Simulation summary

crystal & symmetry & system & functional & result & measured \\
\hline
Ir$_{2}$P$_{5}$O$_{12}$ & C2/m & - & GGA-PBEsol & crystal density 4.870 g/cc; mean nearest-neighbour distance 1.659 Å; a-axis length 15.52 Å; unit-cell parameter b 5.286 Å; lattice constant c 6.441 Å; lattice angle β of the conventional cell 109.3 degrees & - \\
Bi$_{2}$ScSe$_{4}$ & R-3m & - & r2SCAN+rVV10 & crystal density 7.002 g/cc; mean nearest-neighbour distance 2.782 Å; a-axis length 3.891 Å; lattice constant c 42.26 Å; average of the 6 shortest interatomic distances from the Sc site 2.710 Å & - \\
ordered HfTe$_{0.25}$Se$_{0.75}$ & Cc & Cc atomic arrangement with 38% mixed pairs & r²SCAN & crystal density 11.03 g/cc; mean nearest-neighbour distance 2.713 Å; a-axis length 10.21 Å; unit-cell parameter b 10.21 Å; lattice constant c 6.736 Å; lattice angle β of the conventional cell 112.2 degrees & - \\
SbS & P-3m1 & - & rev-vdW-DF2 & crystal density 5.032 g/cc; mean nearest-neighbour distance 2.762 Å; a-axis length 3.994 Å; lattice constant c 22.05 Å; mean distance between the S site and its first-shell neighbors 2.804 Å & - \\
PdSi (palladium monosilicide) & Pm-3m & at 3 GPa & r²SCAN & crystal density 8.085 g/cc; mean nearest-neighbour distance 2.618 Å; minimum distance from Pd to any other atom 2.618 Å & PdSi (MnP type, Pnma) at ambient pressure: density 7.76 g/cm³ \\
Ni$_{3}$Co$_{2}$Hf$_{3}$ & P-62m & - & r²SCAN & crystal density 12.01 g/cc; mean nearest-neighbour distance 2.523 Å; a-axis length 6.324 Å; lattice constant c 3.311 Å; average of the 12 shortest interatomic distances from the Ni site 2.775 Å & - \\
Sr2Fe3O5 & Cmmm & spins alternating (100) planes & r²SCAN & crystal density 5.102 g/cc; mean nearest-neighbour distance 2.102 Å & - \\
Mn4Co2PdNi & Amm2 & - & GGA-PBEsol & crystal density 8.505 g/cc; mean nearest-neighbour distance 2.483 Å; a-axis length 4.085 Å; unit-cell parameter b 5.846 Å; lattice constant c 8.221 Å & - \\
NbO$_{2}$ (niobium(IV) oxide) & I4$_{1}$/amd & - & r²SCAN & crystal density 5.851 g/cc; mean nearest-neighbour distance 2.007 Å; a-axis length 4.014 Å; lattice constant c 8.802 Å; minimum distance from Nb to any other atom 2.007 Å & NbO2 (tetragonal, I41/a): density 5.9 g/cm³ (theoretical density) \\
Zr5N4 & R-3m & - & r²SCAN & crystal density 7.030 g/cc; mean nearest-neighbour distance 2.277 Å; a-axis length 3.242 Å; mean distance between the Zr site and its first-shell neighbors 2.292 Å & - \\
CdHg3BeSe5 & Imm2 & - & r²SCAN & crystal density 6.967 g/cc; mean nearest-neighbour distance 2.559 Å; a-axis length 4.161 Å; unit-cell parameter b 4.161 Å; lattice constant c 30.78 Å; average of the 4 shortest interatomic distances from the Be site 2.345 Å & - \\
K$_{3}$AsS$_{4}$ (potassium tetrathioarsenate) & I-42m & - & r²SCAN & crystal density 1.880 g/cc; mean nearest-neighbour distance 2.540 Å; a-axis length 6.921 Å; lattice constant c 11.81 Å; average of the 4 shortest interatomic distances from the K site 3.156 Å & - \\
C$_{5}$H$_{9}$F$_{4}$Hg$_{2}$NO$_{2}$ & P1 & - & HSE06+D3 & crystal density 4.046 g/cc; mean nearest-neighbour distance 1.334 Å; a-axis length 6.370 Å; unit-cell parameter b 8.453 Å; lattice constant c 9.846 Å; mean distance between the F site and its first-shell neighbors 2.110 Å & - \\
BiY$_{4}$SbS$_{4}$ & P4/mmm & - & GGA-PBEsol & crystal density 5.185 g/cc; mean nearest-neighbour distance 2.835 Å; a-axis length 4.398 Å; lattice constant c 13.48 Å; average of the 4 shortest interatomic distances from the Y site 2.631 Å & - \\
GeCl$_{2}$F$_{3}$I & Cmce & - & r2SCAN+D3(BJ) & crystal density 3.386 g/cc; mean nearest-neighbour distance 2.037 Å; a-axis length 6.404 Å; unit-cell parameter b 8.397 Å; lattice constant c 23.88 Å; average of the 3 shortest interatomic distances from the Ge site 1.691 Å & - \\
CdSr$_{2}$H$_{6}$ & I4/mmm & - & r²SCAN & crystal density 4.188 g/cc; mean nearest-neighbour distance 2.161 Å; a-axis length 4.090 Å; lattice constant c 13.93 Å; average of the 4 shortest interatomic distances from the Sr site 2.435 Å & - \\
Bi$_{2}$SnSe$_{2}$Te$_{2}$ & I-4m2 & - & r²SCAN & crystal density 7.080 g/cc; mean nearest-neighbour distance 2.998 Å; a-axis length 6.160 Å; lattice constant c 11.74 Å; average of the 6 shortest interatomic distances from the Bi site 3.069 Å & - \\
ordered In$_{0.5}$Al$_{0.5}$N & P3m1 & - & GGA-PBEsol & crystal density 5.459 g/cc; mean nearest-neighbour distance 1.972 Å; a-axis length 3.315 Å; lattice constant c 10.85 Å; average of the 4 shortest interatomic distances from the N site 2.036 Å & - \\
RuCo2Al3 & P4/mmm & - & GGA-PBEsol & crystal density 6.938 g/cc; mean nearest-neighbour distance 2.484 Å; a-axis length 2.883 Å; lattice constant c 8.633 Å; average of the 14 shortest interatomic distances from the Co site 2.645 Å & - \\
ordered SnS$_{0.8}$Se$_{0.2}$ & I4/m & - & GGA-PBEsol & crystal density 5.479 g/cc; mean nearest-neighbour distance 2.858 Å; a-axis length 9.156 Å; lattice constant c 5.790 Å; average of the 6 shortest interatomic distances from the Sn site 2.896 Å & - \\
BiMnO & R-3m & - & r²SCAN & crystal density 8.164 g/cc; mean nearest-neighbour distance 2.425 Å; a-axis length 3.393 Å; lattice constant c 34.27 Å; average of the 4 shortest interatomic distances from the Mn site 2.047 Å & - \\
CoPtPd2 & I-4m2 & - & r²SCAN & crystal density 13.62 g/cc; mean nearest-neighbour distance 2.718 Å; a-axis length 3.852 Å; lattice constant c 7.672 Å; average of the 12 shortest interatomic distances from the Pd site 2.720 Å & - \\
SnFeLaN & P4/nmm & ferromagnetic (100) sheets with alternating magnetization & r²SCAN & crystal density 7.210 g/cc; mean nearest-neighbour distance 2.320 Å & - \\
In$_{4}$GaAs$_{4}$Bi & R3m & - & r²SCAN & crystal density 5.904 g/cc; mean nearest-neighbour distance 2.616 Å; a-axis length 4.356 Å; lattice constant c 53.29 Å; average of the 4 shortest interatomic distances from the Bi site 2.755 Å & - \\